LDA predicts that orthorhombic Co2Ni3Si10 (cobalt nickel silicide) (space group Immm) has an energy of formation of -0.55 eV/atom.
SCAN predicts that the point defect W_Hf in rock-salt hafnium mononitride (space group Fm-3m) (25% W substitution) has a density of states within about 0.4 eV of the Fermi level of 0.364 states/eV per atom.
BLYP predicts that orthorhombic MgCoGeO4 (space group Imma) has a largest spin moment on one atom of 2.521 μB.
PBEsol gives monoclinic Zn7CdS4Se3Te (space group Pm) (remark: doubtful: it includes the strain energy of another functional's geometry) an energy of mixing from Cd8S4Se3Te and Zn8S4Se3Te in the Pm structure of 11.63 meV/atom.
PW91 predicts that cubic lithium sulphide(111) (thickness t = 6.6 Å) (remark: doubtful: it includes the strain energy of another functional's geometry) has a surface energy of 0.34 J/m2.
PBEsol gives B20 chromium monosilicide a density of states within about 0.2 eV of the Fermi level of 1.048 states/eV per atom.
r²SCAN+rVV10 predicts that orthorhombic osmium diboride(100) (space group Pmmn) (thickness t = 8.6 Å) (remark: doubtful: it includes the strain energy of another functional's geometry) has a surface energy of 2.88 J/m2.
LAK predicts that the (010) surface of GeSi3O8 (space group Immm) (9.0 Å film) has an ionization energy of 8.17 eV.
LAK gives the (010) surface of In2AlPSb2 (space group Imm2) (11.0 Å film) an electron affinity of 4.01 eV.
PBEsol+D3 predicts that a 2D slab of InSbSTe2 (remark: doubtful) has an electron affinity of 5.14 eV.
PBE gives monoclinic TiIrO4 (titanium iridium oxide) (space group P21/c) a lowest optical phonon at the zone centre (negative if imaginary) of -106.8 cm⁻¹.
PBEsol gives the point defect Te_As in trigonal magnesium arsenide (substitution level 1/12) a calculated widest gap near the Fermi level of 0.863 eV and a calculated gap between filled and empty levels of 0.000 eV. In the lab, undoped Mg3As2 (cubic, Ia-3) shows a band gap of 2.6 eV.